{"compound": "Ca4CdAu3Zn8", "space_group": "Cm", "method": "MACE-MPA-0 (machine-learned potential)", "Hill shear modulus [GPa]": 23.33, "E_Hill [GPa]": 60.94, "highest Γ-point phonon frequency of the simulation cell [cm^-1]": 177.6, "alloy formation enthalpy from the Cmcm parent compounds CaAuZn2 and CaCdZn2 [meV atom⁻¹]": 5.166, "Poisson's ratio (Voigt–Reuss–Hill average)": 0.306, "aggregate compressional wave velocity VP [km s⁻¹]": 3.435}